Simulation summary

GW (G0W0@r2SCAN) run on Ca5MgTe5S (Cm), -1.5% biaxial strain in the (100) plane finished: calculated E_g^dir = 3.615 eV
PET-OMat-S (machine-learned potential) run on Ca2MgRu2 (Immm) finished: Hill shear modulus = 36.32 GPa, E_Hill = 91.96 GPa, Poisson's ratio (Voigt–Reuss–Hill average) = 0.266, isotropic aggregate V_P = 4.974 km s⁻¹, aggregate shear-wave velocity V_S = 2.809 km s⁻¹, θ_D^el = 331.4 K
r2SCAN+SOC run on Ti3MoIn2 (Cmmm) finished: E_f = -0.3 eV atom⁻¹
DFT-HSE06 run on AgGaS2 (R-3m), +1.5% shear strain between [11-20] and [1-100] (remark: doubtful) finished: harmonic average of the effective mass of holes over crystal directions = 0.557 m_e
vdW-DF2 run on C15H15N3O2 (P-1), pressure: 2 GPa finished: calculated E_g = 1.3 eV
DFT-HSE06 run on Ge2H12B2N2 (P21/c), at 1 GPa finished: calculated E_g = 4.7 eV
DFT-r2SCAN run on Zr6AgZn (Pm-3) finished: E_f = -0.1 eV atom⁻¹
PBEsol+D3 run on CsLiGeF6 (P312) finished: bulk modulus K = 34 GPa
MACE-MPA-0 (machine-learned potential) run on CuIn2BiSe2 (I-4m2) finished: bulk modulus K = 45 GPa
Stillinger-Weber (force field) run on CdHg3Zn4Te8 (P3m1) finished: lowest zone-center optical phonon frequency (negative if imaginary) = 15.91 cm⁻¹
DFT-PBEsol run on CoPd3 (R-3m) finished: DOS near E_F (about ±0.2 eV) = 1.081 states/eV per atom, avg. Fermi velocity v_F = 3.520 10⁵ m/s, spin polarisation near the Fermi level = -49.53 %, largest local magnetic moment (spin contribution) = 2.010 μB, orbital contribution to the magnetic moment of the most magnetic element = 0.114 μB; vs experimental value: CoPd3 (phase not stated): ordered moment 2 μB (for Co, neutron diffraction)
SevenNet-l3i5 (machine-learned potential) run on HfTi2V2N5 (R3m) finished: single-crystal elastic constant C44 = 120.2 GPa, Poisson's ratio (Voigt–Reuss–Hill average) = 0.346, isotropic aggregate V_P = 7.348 km s⁻¹, aggregate shear-wave velocity V_S = 3.566 km s⁻¹, θ_D^el = 560.8 K